formula	symmetry	functional	result
ZrMoN	P3m1	PBE	N(E) within ~0.2 eV of E_F 0.317 states/eV per atom; mean Fermi velocity ⟨v_F⟩ 5.632 10⁵ m/s
TaWGe4	P4/mmm	PBEsol	N(E) within ~0.2 eV of E_F 0.288 states/eV per atom; direction-averaged Drude plasma frequency 4.062 eV; unscreened plasma energy in the basal plane 4.573 eV; Drude plasma frequency for light polarized along c 2.771 eV; orientationally averaged ρλ figure of merit 19.18 10⁻¹⁶ Ω m²; in-plane ρλ product 15.24 10⁻¹⁶ Ω m²